Simulation summary

the transition state of the gas-phase silylation Rh(hfac)(CO)2 + SiHCl3 → Rh(SiCl3)(CO)2 + Hhfac (singlet path, step 1 of 2; Hhfac: hexafluoroacetylacetone (enol), hfac: hexafluoroacetylacetonate) was studied in ωB97X-D3(BJ), where its Rh-O distance (bond that the reaction breaks) equals 2.04 Å, its Rh-O Mayer bond order (bond that the reaction breaks) equals 0.70, its H-Si distance (bond that the reaction breaks) equals 1.58 Å, its H-Si Mayer bond order (bond that the reaction breaks) equals 0.61, its Rh-Si distance (bond that the reaction forms) equals 2.54 Å and its Rh-Si Mayer bond order (bond that the reaction forms) equals 0.51.